Computed values

r2SCAN+rVV10 run on CF₄ on a free-standing WS₂ monolayer, non-dissociative adsorption, θ = 0.72 nm⁻² finished: shortest adsorbate-surface F(ads)···S(surf) contact (non-bonded) = 3.43 Å, largest-magnitude change in C-F bond length on adsorption (signed) = -0.001 Å